DFT results

hybrid DFT (HSE06) predicts that Cd2HgS2Se (No. 156) has a calculated largest spacing between adjacent energy levels near the Fermi level of 0.853 eV and a calculated energy gap between occupied and unoccupied states of 0.853 eV.